We ran r2SCAN on MgSn(CO3)2 (R-3) and found that its volumetric mass density is 3.83 g cm⁻³, its decomposition energy ΔE_d (compound minus competing phases) is 101 meV/atom and its atomization energy per atom is 5.49 eV per atom.
When TaSCl3 (P-421m) is calculated with r2SCAN+rVV10, the volumetric mass density is 4.15 g cm⁻³, the decomposition energy ΔE_d (compound minus competing phases) is 69 meV/atom and the atomization energy per atom is 4.49 eV per atom.
When Na2HgO2 (I4/mmm, no. 139) is calculated with r2SCAN, the volumetric mass density is 6.06 g cm⁻³, the decomposition energy ΔE_d (compound minus competing phases) is -143 meV/atom and the atomization energy per atom is 2.87 eV per atom.
We ran optB86b-vdW on ThNF (R-3m, no. 166) and found that its volumetric mass density is 9.38 g cm⁻³ and its decomposition energy ΔE_d (compound minus competing phases) is -110 meV/atom.
We ran r2SCAN+U on CoRuCl6 (R-3) and found that its volumetric mass density is 3.66 g cm⁻³ and its decomposition energy ΔE_d (compound minus competing phases) is 78 meV/atom.
We ran PBE on MnBO4 (I-4) and found that its volumetric mass density is 2.84 g cm⁻³, its decomposition energy ΔE_d (compound minus competing phases) is 104 meV/atom and its atomization energy per atom is 5.50 eV per atom.
We ran r2SCAN on NaGaH3 (C2/m, no. 12) and found that its volumetric mass density is 2.38 g cm⁻³, its decomposition energy ΔE_d (compound minus competing phases) is -2 meV/atom and its atomization energy per atom is 2.37 eV per atom.
We ran r2SCAN on Cu2(SO4)3 (R-3, no. 148) and found that its volumetric mass density is 3.34 g cm⁻³ and its atomization energy per atom is 4.09 eV per atom.